DFT results

LaAlO3/CaGe0.25Sn0.75O3 interface, strained to LaAlO3 (001) by a dielectric-dependent hybrid with spin–orbit coupling -> valence band lineup (LaAlO3 measured from CaGe0.25Sn0.75O3) 0.440 eV, calculated bandgap of LaAlO3 5.680 eV, calculated bandgap of CaGe0.25Sn0.75O3 5.174 eV
I4/mmm Gd2BiO2(101) on Cmcm BaPdS2(010) by r²SCAN+rVV10 (remark: this method failed a lab check: work of separation) -> work of separation W_sep 1.31 J/m^2
orthorhombic CsS(011)/tetragonal CuAlS2(101) heterointerface by r²SCAN+rVV10 with HSE06 band edges -> valence band lineup (CsS measured from CuAlS2) -0.82 eV, conduction band lineup (CsS measured from CuAlS2) -1.26 eV
monolayer h-BN on Sn(100) by r²SCAN+rVV10 with HSE06 band edges -> electron barrier height 2.775 eV, hole barrier height 2.845 eV
Pm-3m ScPt3(110) on I4/m Nb5Se4(100) by r²SCAN+rVV10 -> work of separation W_sep 1.69 J/m^2, minimum distance across the interface d_min 2.41 Å, Φ(ScPt3) − Φ(Nb5Se4) 0.74 eV
tetragonal TiAl(001)/monoclinic La2SiO5(010) interface by r²SCAN+rVV10 (remark: this method failed a lab check: work of separation) -> work of separation W_sep 1.61 J/m^2
tetragonal TiAl(101)/HfO2(011) (Pbca) interface by r²SCAN+rVV10 (remark: this method failed a lab check: work of separation) -> work of separation W_sep 1.82 J/m^2
ζ-Fe2N-type V2C(111)/monoclinic LuTaO4(11-1) interface by r²SCAN+rVV10 (remark: this method failed a lab check: work of separation) -> work of separation W_sep 2.30 J/m^2
orthorhombic ZrGeTe4(010)/orthorhombic perovskite LaCrO3(100) interface by r²SCAN+rVV10 -> work of separation W_sep 0.49 J/m^2, minimum distance across the interface d_min 2.67 Å, interface dipole -0.12 eV
monoclinic CoGe(100)/tetragonal TaO2(100) interface by r²SCAN+rVV10 -> work of separation W_sep 1.70 J/m^2, minimum distance across the interface d_min 1.94 Å, Φ(CoGe) − Φ(TaO2) 0.05 eV
R-3m Bi3Se4(0001) on P63/mmc Mo2GaC(0001) by r²SCAN+rVV10 -> work of separation W_sep 1.77 J/m^2, minimum distance across the interface d_min 2.39 Å, Φ(Bi3Se4) − Φ(Mo2GaC) -0.29 eV
Pmmn Ag3Sn(100) on R-3m Ba3Nb2O8(0001) by r²SCAN+rVV10 with HSE06 band edges (remark: this method failed a lab check: a barrier's change between two metals on one substrate) -> electron barrier height 2.80 eV, hole barrier height 3.39 eV
crystalline Ni3Rh on amorphous ZrO2 with 4.5 O/nm² between them by r²SCAN (remark: a learned potential made the glass) -> separated-electrode WF 5.869 eV, unrelaxed Wad 2.058 J/m^2
monoclinic Nb2O5(001)/cubic RuSi(110) interface by r²SCAN+rVV10 -> work of separation W_sep 1.28 J/m^2, minimum distance across the interface d_min 1.68 Å, interface dipole -0.09 eV
P43212 SiO2(100) on P-3m1 Ge2Sb2Te5(0001) by r²SCAN+rVV10 -> work of separation W_sep 0.52 J/m^2, minimum distance across the interface d_min 2.17 Å, interface dipole 1.49 eV
Te in place of Si at the interface of SiO2 on Si(110), graded model, 1.59×10¹⁴ per cm² by r²SCAN (remark: another sort of site lies lower; energies inside the oxide are probably several eV too high; a lone dopant may differ; an idealized interface; this method failed its lab check) -> energy difference ΔE (Si site in the bulk-like region of SiO2 minus main interfacial site) 5.64 eV, energy difference ΔE (O site in the bulk-like region of SiO2 minus main interfacial site) -0.63 eV
Nb6C5 on ZnO(000-1) by r²SCAN -> energy per unit interface area -1.27 J/m^2
film of ZrPd3 on 4H-SiC(0001) by r²SCAN -> energy per unit interface area 1.49 J/m^2
ZrGe on Si(111) by r²SCAN -> energy per unit interface area 0.87 J/m^2
film of TiCu on Ge(111) by r²SCAN with HSE06 band edges (remark: this method failed its lab check) -> electron barrier height 0.48 eV, hole barrier height 0.18 eV
Gd on 4H-SiC(000-1) by r²SCAN -> energy per unit interface area 0.72 J/m^2
largely disordered PbW/ZrO2 interface, interfacial oxygen 4.5 nm⁻² by r²SCAN (remark: a learned potential made the glass; this method failed its lab check) -> EWF 4.288 eV
largely disordered Y3Mo/HfSiO4 interface, interfacial oxygen 4.5 nm⁻² by r²SCAN (remark: a learned potential made the glass; this method failed its lab check) -> EWF 3.785 eV
cubic ZnS(110)/tetragonal CuGaSe2(110) heterointerface by r²SCAN+rVV10 with dielectric-dependent hybrid r²SCAN band edges (remark: this method missed its lab check) -> conduction band lineup (ZnS measured from CuGaSe2) 1.03 eV
In(101) on SnO2(110) (rutile structure) by r²SCAN+rVV10 -> interface spacing 2.02 Å
Ce(111) deposited on MoB(110) by r²SCAN+rVV10 -> work of separation W_sep 3.46 J/m^2, adhesion energy Wad (capped at twice the metal's surface energy) 2.87 J/m^2, θc 0 °, interface spacing 2.07 Å
R-3c LaAlO3(0001) on P63/mmc WS2(0001) by r²SCAN+rVV10 with HSE06 band edges -> valence band lineup (LaAlO3 measured from WS2) -1.86 eV, conduction band lineup (LaAlO3 measured from WS2) 1.88 eV
Fe3Al/Al2O3 interface by r²SCAN (remark: a learned potential made the glass) -> separated-electrode WF 4.209 eV, unrelaxed Wad 2.016 J/m^2
film of AuCu on β-Ga2O3(100) by r²SCAN with HSE06 band edges (remark: this method failed its lab check) -> electron barrier height 0.83 eV, hole barrier height 3.36 eV
PtTe2 on MoSe2 by r²SCAN+rVV10 with HSE06 band edges (remark: this method failed a lab check: barrier for holes) -> valence band lineup (MoSe2 measured from PtTe2) -0.990 eV
MgCu2-type ZrW2(110)/cubic CdSe(110) interface by r²SCAN+rVV10 -> minimum distance across the interface d_min 2.60 Å, interface dipole -0.26 eV
P213 FeSi(100) on Ima2 Ba2In2O5(100) by r²SCAN+rVV10 -> minimum distance across the interface d_min 1.67 Å